DFT results

ScAl (space group No. 221), manganese diffusing by the vacancy mechanism, occupying the Al lattice site, associated with a missing Al atom
functional: RPBE on r²SCAN geometries
magnetic moment of Mn (in the lowest state): 3.01 μB

V2AlC (space group P63/mmc), interstitial Mn
functional: RPBE on r²SCAN geometries
magnetic moment of Mn: 1.65 μB